Relaxed structures from a DFT study of CH2CHCHC adsorbed on Rh(100)

They can include metastable forms and reference structures, such as a clean host or a free molecule. Learned potentials proposed many of the starting structures, and made any amorphous part.

A slab (C4H4Rh80), relaxed in rev-vdW-DF2 with the first 48 atoms held:
88
Lattice="10.7803 0 0 0 10.7803 0 0 0 25" pbc="T T F"
Rh 0 0 6
Rh 2.695 0 6
Rh 5.39 0 6
Rh 8.085 0 6
Rh 0 2.695 6
Rh 2.695 2.695 6
Rh 5.39 2.695 6
Rh 8.085 2.695 6
Rh 0 5.39 6
Rh 2.695 5.39 6
Rh 5.39 5.39 6
Rh 8.085 5.39 6
Rh 0 8.085 6
Rh 2.695 8.085 6
Rh 5.39 8.085 6
Rh 8.085 8.085 6
Rh 1.347 1.347 7.906
Rh 4.043 1.347 7.906
Rh 6.738 1.347 7.906
Rh 9.433 1.347 7.906
Rh 1.347 4.043 7.906
Rh 4.043 4.043 7.906
Rh 6.738 4.043 7.906
Rh 9.433 4.043 7.906
Rh 1.347 6.738 7.906
Rh 4.043 6.738 7.906
Rh 6.738 6.738 7.906
Rh 9.433 6.738 7.906
Rh 1.347 9.433 7.906
Rh 4.043 9.433 7.906
Rh 6.738 9.433 7.906
Rh 9.433 9.433 7.906
Rh 0 0 9.811
Rh 2.695 0 9.811
Rh 5.39 0 9.811
Rh 8.085 0 9.811
Rh 0 2.695 9.811
Rh 2.695 2.695 9.811
Rh 5.39 2.695 9.811
Rh 8.085 2.695 9.811
Rh 0 5.39 9.811
Rh 2.695 5.39 9.811
Rh 5.39 5.39 9.811
Rh 8.085 5.39 9.811
Rh 0 8.085 9.811
Rh 2.695 8.085 9.811
Rh 5.39 8.085 9.811
Rh 8.085 8.085 9.811
Rh 1.346 1.348 11.732
Rh 4.038 1.347 11.739
Rh 6.721 1.348 11.73
Rh 9.422 1.346 11.701
Rh 1.35 4.038 11.736
Rh 4.055 4.026 11.75
Rh 6.738 4.047 11.722
Rh 9.435 4.043 11.731
Rh 1.345 6.731 11.73
Rh 4.04 6.732 11.722
Rh 6.741 6.746 11.73
Rh 9.433 6.737 11.735
Rh 1.345 9.425 11.714
Rh 4.044 9.434 11.724
Rh 6.756 9.45 11.748
Rh 9.428 9.433 11.733
Rh 5.392 5.407 13.546
Rh 8.084 5.396 13.544
Rh 0.007 8.086 13.548
Rh 2.692 8.085 13.549
Rh 5.386 8.079 13.55
Rh 2.678 10.768 13.546
Rh 5.347 10.751 13.542
Rh 10.778 0.009 13.594
Rh 2.687 2.694 13.557
Rh 5.377 2.706 13.618
Rh 8.09 2.708 13.644
Rh 10.764 2.685 13.634
Rh 0.004 5.388 13.554
Rh 2.696 5.389 13.555
Rh 8.088 8.078 13.558
Rh 8.018 10.746 13.765
C 9.486 1.37 14.555
C 6.937 2.257 15.384
H 5.812 2.342 15.538
C 8.835 0.669 15.636
C 7.425 0.899 15.72
H 7.387 3.065 15.988
H 6.809 0.237 16.339
H 9.352 10.732 16.281

A slab (C4H4Rh80), relaxed in rev-vdW-DF2 with the first 48 atoms held:
88
Lattice="10.7803 0 0 0 10.7803 0 0 0 25" pbc="T T F"
Rh 0 0 6
Rh 2.695 0 6
Rh 5.39 0 6
Rh 8.085 0 6
Rh 0 2.695 6
Rh 2.695 2.695 6
Rh 5.39 2.695 6
Rh 8.085 2.695 6
Rh 0 5.39 6
Rh 2.695 5.39 6
Rh 5.39 5.39 6
Rh 8.085 5.39 6
Rh 0 8.085 6
Rh 2.695 8.085 6
Rh 5.39 8.085 6
Rh 8.085 8.085 6
Rh 1.347 1.347 7.906
Rh 4.043 1.347 7.906
Rh 6.738 1.347 7.906
Rh 9.433 1.347 7.906
Rh 1.347 4.043 7.906
Rh 4.043 4.043 7.906
Rh 6.738 4.043 7.906
Rh 9.433 4.043 7.906
Rh 1.347 6.738 7.906
Rh 4.043 6.738 7.906
Rh 6.738 6.738 7.906
Rh 9.433 6.738 7.906
Rh 1.347 9.433 7.906
Rh 4.043 9.433 7.906
Rh 6.738 9.433 7.906
Rh 9.433 9.433 7.906
Rh 0 0 9.811
Rh 2.695 0 9.811
Rh 5.39 0 9.811
Rh 8.085 0 9.811
Rh 0 2.695 9.811
Rh 2.695 2.695 9.811
Rh 5.39 2.695 9.811
Rh 8.085 2.695 9.811
Rh 0 5.39 9.811
Rh 2.695 5.39 9.811
Rh 5.39 5.39 9.811
Rh 8.085 5.39 9.811
Rh 0 8.085 9.811
Rh 2.695 8.085 9.811
Rh 5.39 8.085 9.811
Rh 8.085 8.085 9.811
Rh 1.36 1.33 11.717
Rh 4.045 1.343 11.744
Rh 6.735 1.349 11.736
Rh 9.432 1.358 11.73
Rh 1.343 4.04 11.727
Rh 4.037 4.033 11.729
Rh 6.731 4.042 11.727
Rh 9.417 4.058 11.706
Rh 1.347 6.731 11.735
Rh 4.043 6.725 11.727
Rh 6.741 6.737 11.722
Rh 9.436 6.746 11.732
Rh 1.358 9.422 11.738
Rh 4.044 9.431 11.734
Rh 6.748 9.435 11.73
Rh 9.455 9.449 11.75
Rh 8.079 2.707 13.547
Rh 10.769 5.389 13.548
Rh 2.706 8.038 13.543
Rh 5.399 8.072 13.548
Rh 8.091 0.005 13.552
Rh 2.65 2.649 13.647
Rh 5.381 2.706 13.552
Rh 10.742 2.731 13.624
Rh 2.699 5.368 13.55
Rh 5.387 5.384 13.551
Rh 8.082 5.391 13.55
Rh 0.002 8.081 13.555
Rh 8.088 8.09 13.554
Rh 5.429 10.772 13.553
Rh 2.775 10.684 13.74
Rh 0.035 10.775 13.66
C 1.218 1.57 14.599
C 1.019 0.554 15.583
C 3.501 0.145 15.787
C 2.16 10.451 15.826
H 3.701 1.207 15.948
H 4.291 10.242 16.113
H 1.952 9.444 16.202
H 0.15 0.548 16.256

A slab (C4H4Rh80), relaxed in rev-vdW-DF2 with the first 48 atoms held:
88
Lattice="10.7803 0 0 0 10.7803 0 0 0 25" pbc="T T F"
Rh 0 0 6
Rh 2.695 0 6
Rh 5.39 0 6
Rh 8.085 0 6
Rh 0 2.695 6
Rh 2.695 2.695 6
Rh 5.39 2.695 6
Rh 8.085 2.695 6
Rh 0 5.39 6
Rh 2.695 5.39 6
Rh 5.39 5.39 6
Rh 8.085 5.39 6
Rh 0 8.085 6
Rh 2.695 8.085 6
Rh 5.39 8.085 6
Rh 8.085 8.085 6
Rh 1.347 1.347 7.906
Rh 4.043 1.347 7.906
Rh 6.738 1.347 7.906
Rh 9.433 1.347 7.906
Rh 1.347 4.043 7.906
Rh 4.043 4.043 7.906
Rh 6.738 4.043 7.906
Rh 9.433 4.043 7.906
Rh 1.347 6.738 7.906
Rh 4.043 6.738 7.906
Rh 6.738 6.738 7.906
Rh 9.433 6.738 7.906
Rh 1.347 9.433 7.906
Rh 4.043 9.433 7.906
Rh 6.738 9.433 7.906
Rh 9.433 9.433 7.906
Rh 0 0 9.811
Rh 2.695 0 9.811
Rh 5.39 0 9.811
Rh 8.085 0 9.811
Rh 0 2.695 9.811
Rh 2.695 2.695 9.811
Rh 5.39 2.695 9.811
Rh 8.085 2.695 9.811
Rh 0 5.39 9.811
Rh 2.695 5.39 9.811
Rh 5.39 5.39 9.811
Rh 8.085 5.39 9.811
Rh 0 8.085 9.811
Rh 2.695 8.085 9.811
Rh 5.39 8.085 9.811
Rh 8.085 8.085 9.811
Rh 1.348 1.348 11.729
Rh 6.74 1.349 11.741
Rh 9.434 1.349 11.744
Rh 4.048 1.353 11.704
Rh 1.348 4.045 11.723
Rh 4.044 4.045 11.741
Rh 6.74 4.045 11.733
Rh 9.435 4.04 11.736
Rh 1.351 6.74 11.733
Rh 4.044 6.739 11.744
Rh 6.734 6.741 11.736
Rh 9.435 6.741 11.724
Rh 1.342 9.428 11.717
Rh 4.043 9.434 11.729
Rh 6.739 9.434 11.725
Rh 9.434 9.436 11.733
Rh 8.095 5.399 13.547
Rh 2.709 0.013 13.604
Rh 5.372 0.023 13.619
Rh 0.018 2.7 13.551
Rh 2.714 2.678 13.619
Rh 8.09 2.697 13.552
Rh 0.004 5.389 13.552
Rh 2.684 5.388 13.55
Rh 5.392 5.396 13.554
Rh 0.003 8.089 13.553
Rh 2.692 8.097 13.551
Rh 5.394 8.104 13.552
Rh 8.084 8.089 13.553
Rh 0.012 10.778 13.551
Rh 8.083 10.771 13.552
Rh 5.401 2.709 13.69
C 4.015 1.324 14.574
C 5.775 3.145 15.71
H 6.849 2.938 15.903
H 5.639 4.231 15.894
C 4.048 1.423 16.029
H 3.395 0.788 16.635
C 4.898 2.322 16.576
H 4.955 2.453 17.663

A slab (C4H4Rh80), relaxed in rev-vdW-DF2 with the first 48 atoms held:
88
Lattice="10.7803 0 0 0 10.7803 0 0 0 25" pbc="T T F"
Rh 0 0 6
Rh 2.695 0 6
Rh 5.39 0 6
Rh 8.085 0 6
Rh 0 2.695 6
Rh 2.695 2.695 6
Rh 5.39 2.695 6
Rh 8.085 2.695 6
Rh 0 5.39 6
Rh 2.695 5.39 6
Rh 5.39 5.39 6
Rh 8.085 5.39 6
Rh 0 8.085 6
Rh 2.695 8.085 6
Rh 5.39 8.085 6
Rh 8.085 8.085 6
Rh 1.347 1.347 7.906
Rh 4.043 1.347 7.906
Rh 6.738 1.347 7.906
Rh 9.433 1.347 7.906
Rh 1.347 4.043 7.906
Rh 4.043 4.043 7.906
Rh 6.738 4.043 7.906
Rh 9.433 4.043 7.906
Rh 1.347 6.738 7.906
Rh 4.043 6.738 7.906
Rh 6.738 6.738 7.906
Rh 9.433 6.738 7.906
Rh 1.347 9.433 7.906
Rh 4.043 9.433 7.906
Rh 6.738 9.433 7.906
Rh 9.433 9.433 7.906
Rh 0 0 9.811
Rh 2.695 0 9.811
Rh 5.39 0 9.811
Rh 8.085 0 9.811
Rh 0 2.695 9.811
Rh 2.695 2.695 9.811
Rh 5.39 2.695 9.811
Rh 8.085 2.695 9.811
Rh 0 5.39 9.811
Rh 2.695 5.39 9.811
Rh 5.39 5.39 9.811
Rh 8.085 5.39 9.811
Rh 0 8.085 9.811
Rh 2.695 8.085 9.811
Rh 5.39 8.085 9.811
Rh 8.085 8.085 9.811
Rh 4.041 1.345 11.737
Rh 6.739 1.342 11.726
Rh 9.445 1.346 11.733
Rh 1.356 1.356 11.741
Rh 1.345 4.042 11.721
Rh 4.055 4.037 11.705
Rh 6.753 4.039 11.721
Rh 9.44 4.037 11.732
Rh 4.027 6.744 11.726
Rh 9.422 6.739 11.728
Rh 1.323 6.752 11.701
Rh 1.359 9.434 11.742
Rh 6.731 9.418 11.743
Rh 9.427 9.433 11.729
Rh 6.72 6.724 11.754
Rh 4.049 9.427 11.754
Rh 8.097 2.684 13.549
Rh 0.002 5.4 13.544
Rh 8.119 5.38 13.545
Rh 10.765 8.085 13.55
Rh 0.004 0 13.556
Rh 2.693 0.027 13.559
Rh 0.015 2.697 13.559
Rh 5.423 2.656 13.562
Rh 2.645 5.383 13.577
Rh 2.654 8.092 13.564
Rh 8.078 8.085 13.561
Rh 5.4 10.775 13.555
Rh 8.083 10.778 13.554
Rh 2.763 2.734 13.68
Rh 5.478 5.353 13.685
Rh 5.347 8.039 13.65
C 3.839 4.204 14.615
H 3.381 7.203 15.49
C 4.495 7.295 15.498
C 4.754 4.656 15.619
C 5.183 6.032 15.76
H 4.817 8.122 16.147
H 5.307 3.917 16.214
H 6.104 6.137 16.345

A slab (C4H4Rh80), relaxed in rev-vdW-DF2 with the first 48 atoms held:
88
Lattice="10.7803 0 0 0 10.7803 0 0 0 25" pbc="T T F"
Rh 0 0 6
Rh 2.695 0 6
Rh 5.39 0 6
Rh 8.085 0 6
Rh 0 2.695 6
Rh 2.695 2.695 6
Rh 5.39 2.695 6
Rh 8.085 2.695 6
Rh 0 5.39 6
Rh 2.695 5.39 6
Rh 5.39 5.39 6
Rh 8.085 5.39 6
Rh 0 8.085 6
Rh 2.695 8.085 6
Rh 5.39 8.085 6
Rh 8.085 8.085 6
Rh 1.347 1.347 7.906
Rh 4.043 1.347 7.906
Rh 6.738 1.347 7.906
Rh 9.433 1.347 7.906
Rh 1.347 4.043 7.906
Rh 4.043 4.043 7.906
Rh 6.738 4.043 7.906
Rh 9.433 4.043 7.906
Rh 1.347 6.738 7.906
Rh 4.043 6.738 7.906
Rh 6.738 6.738 7.906
Rh 9.433 6.738 7.906
Rh 1.347 9.433 7.906
Rh 4.043 9.433 7.906
Rh 6.738 9.433 7.906
Rh 9.433 9.433 7.906
Rh 0 0 9.811
Rh 2.695 0 9.811
Rh 5.39 0 9.811
Rh 8.085 0 9.811
Rh 0 2.695 9.811
Rh 2.695 2.695 9.811
Rh 5.39 2.695 9.811
Rh 8.085 2.695 9.811
Rh 0 5.39 9.811
Rh 2.695 5.39 9.811
Rh 5.39 5.39 9.811
Rh 8.085 5.39 9.811
Rh 0 8.085 9.811
Rh 2.695 8.085 9.811
Rh 5.39 8.085 9.811
Rh 8.085 8.085 9.811
Rh 1.349 1.341 11.721
Rh 4.049 1.345 11.724
Rh 9.434 1.356 11.747
Rh 1.356 4.043 11.688
Rh 4.049 4.04 11.737
Rh 9.413 4.053 11.729
Rh 1.351 6.74 11.729
Rh 4.035 6.731 11.739
Rh 6.731 6.733 11.731
Rh 9.427 6.753 11.712
Rh 1.354 9.43 11.735
Rh 4.042 9.427 11.733
Rh 6.736 9.437 11.727
Rh 9.435 9.44 11.73
Rh 6.753 1.359 11.758
Rh 6.737 4.033 11.755
Rh 8.074 5.419 13.536
Rh 8.085 8.086 13.549
Rh 10.772 8.084 13.549
Rh 0.009 10.765 13.546
Rh 2.702 0.003 13.551
Rh 5.384 0 13.554
Rh 0 2.68 13.618
Rh 2.702 2.706 13.606
Rh 5.378 2.69 13.563
Rh 0.041 5.417 13.568
Rh 5.38 5.394 13.559
Rh 2.697 8.081 13.56
Rh 5.391 8.083 13.554
Rh 8.085 10.765 13.559
Rh 8.105 2.68 13.684
Rh 2.682 5.364 13.661
C 1.353 4.041 14.588
H 9.675 4.668 15.483
C 0.568 3.294 15.56
C 9.922 3.591 15.558
C 8.792 2.724 15.767
H 9.001 1.7 16.095
H 0.996 2.519 16.205
H 7.907 3.182 16.227
